amorphous Ga-Zn oxide (Ga:Zn = 5:1), O atom (bonded to 3 Ga; 3.04 Å from the defect) at interstitial H (charge -1; as H on metal; nearest metals Ga at 1.5 Å, Ga at 2.7 Å, Ga at 2.8 Å, Ga at 3.2 Å and Zn at 3.4 Å) | HSE06 on r2SCAN geometries (remark: such values missed their lab check; a learned potential made the glass; usually not the lowest form at this charge) | quadrupole coupling C_Q of ¹⁷O: 5.77 MHz
amorphous Ga-Zn oxide (Ga:Zn = 1:1), O atom (bonded to 2 Ga and 1 Zn; 2.84 Å from the defect) at an O vacancy holding one H (charge +1; as H on metal; the missing O was bonded to 2 Ga and 1 Zn; nearest metals Ga at 1.6 Å, Ga at 2.0 Å, Zn at 2.5 Å, Zn at 3.1 Å and Zn at 3.3 Å) | HSE06 on r2SCAN geometries (remark: such values missed their lab check; a learned potential made the glass) | quadrupole coupling C_Q of ¹⁷O: 4.39 MHz
a-Ga-Zn-O (cation ratio Ga:Zn = 1:2), O atom (bonded to 4 Zn; 3.09 Å from the defect) at an O vacancy (charge +2; the missing O was bonded to 1 Ga and 2 Zn; nearest metals Zn at 1.9 Å, Ga at 2.2 Å, Zn at 2.6 Å, Ga at 3.2 Å and Ga at 3.9 Å) | HSE06 on r2SCAN geometries (remark: such values missed their lab check; a learned potential made the glass; includes a lasting rearrangement of the glass) | quadrupole coupling C_Q of ¹⁷O: 1.92 MHz
a-In-Zn-O (cation ratio In:Zn = 2:1), O atom (bonded to 4 In; 2.75 Å from the defect) at an O vacancy holding one H (charge -1; as H on metal; the missing O was bonded to 4 In; nearest metals In at 1.7 Å, In at 2.4 Å, In at 2.5 Å, In at 2.5 Å and Zn at 2.8 Å) | HSE06 on r2SCAN geometries (remark: such values missed their lab check; a learned potential made the glass; it may ionize in a larger cell; metals trap two of the electrons, and in HSE06 such forms are almost never as stable as charge +1; includes a lasting rearrangement of the glass) | quadrupole coupling C_Q of ¹⁷O: 2.70 MHz
amorphous InGaZnO4 (cooled at 270 K/ps), O atom (bonded to 1 In, 1 Ga and 1 Zn; 3.74 Å from the defect) at interstitial H (charge +1; as a hydroxyl; nearest metals Zn at 2.6 Å, In at 2.6 Å, In at 2.7 Å, Zn at 2.9 Å and Ga at 3.2 Å) | LAK on r2SCAN geometries (remark: such values missed their lab check; a learned potential made the glass; includes a lasting rearrangement of the glass) | quadrupole coupling C_Q of ¹⁷O: 4.24 MHz
a-In-Ga-O (cation ratio In:Ga = 1:2), O atom (bonded to 1 In and 2 Ga at 1.86 to 2.08 Å), defect-free quenched configuration #4 | r2SCAN with semicore states (remark: such values missed their lab check; a learned potential made the glass) | quadrupole coupling C_Q of ¹⁷O: 4.16 MHz
a-In-Ga-O (cation ratio In:Ga = 2:1), O atom (bonded to 2 In and 2 Ga; 3.04 Å from the defect) at interstitial H (charge +1; as a hydroxyl; nearest metals In at 2.4 Å, In at 2.4 Å, In at 2.7 Å, Ga at 2.7 Å and Ga at 2.9 Å) | LAK on r2SCAN geometries (remark: such values missed their lab check; a learned potential made the glass; the sign means little, as η is near 1) | quadrupole coupling C_Q of ¹⁷O: -2.31 MHz
a-In-Zn-O (cation ratio In:Zn = 5:1), O atom (bonded to 4 In at 2.11 to 2.49 Å) (the lower in coupling of 2 such), defect-free quenched configuration #5 | r2SCAN with semicore states (remark: such values missed their lab check; a learned potential made the glass; the sign means little, as η is near 1) | quadrupole coupling C_Q of ¹⁷O: -2.67 MHz
a-In-Ga-O (cation ratio In:Ga = 1:1), O atom (bonded to 1 In and 2 Ga; 2.86 Å from the defect) at interstitial H (charge +1; as a hydroxyl; nearest metals Ga at 2.5 Å, In at 2.6 Å, In at 2.9 Å, Ga at 3.1 Å and Ga at 3.2 Å) | LAK on r2SCAN geometries (remark: such values missed their lab check; a learned potential made the glass) | quadrupole coupling C_Q of ¹⁷O: 3.31 MHz
amorphous oxide with a metal composition of In:Ga:Zn = 3:2:1, O atom (bonded to 2 In and 2 Ga; 3.08 Å from the defect) at an O vacancy holding one H (charge +1; as H on metal; the missing O was bonded to 1 In, 1 Ga and 1 Zn; nearest metals Ga at 1.8 Å, Zn at 1.9 Å, In at 2.3 Å, Ga at 3.2 Å and Ga at 3.5 Å) | DFT (r2SCAN) (remark: such values missed their lab check; a learned potential made the glass) | quadrupole coupling C_Q of ¹⁷O: 2.57 MHz | field-gradient asymmetry η: 0.81
amorphous oxide with a metal composition of In:Ga:Zn = 1:4:1, O atom (bonded to 3 Ga and 1 Zn; 3.77 Å from the defect) at an O vacancy holding two H (charge +2; as one H on metal and a hydroxyl; the missing O was bonded to 2 Ga and 1 Zn; nearest metals Ga at 1.8 Å, Ga at 1.9 Å, Zn at 2.6 Å, Ga at 2.9 Å and Ga at 3.7 Å) | DFT (r2SCAN) (remark: such values missed their lab check; a learned potential made the glass) | quadrupole coupling C_Q of ¹⁷O: -3.68 MHz | field-gradient asymmetry η: 0.39
amorphous In-Ga-Zn oxide (In:Ga:Zn = 2:3:1), O atom (bonded to 2 In, 1 Ga and 1 Zn; to 2 In and 2 Ga without the defect; 1.62 Å from the defect) at an O vacancy (charge +2; the missing O was bonded to 1 In, 2 Ga and 1 Zn; nearest metals In at 2.0 Å, Ga at 2.0 Å, Zn at 2.2 Å, Ga at 2.4 Å and Ga at 3.4 Å) | LAK on r2SCAN geometries (remark: such values missed their lab check; a learned potential made the glass; includes a lasting rearrangement of the glass) | quadrupole coupling C_Q of ¹⁷O: 3.98 MHz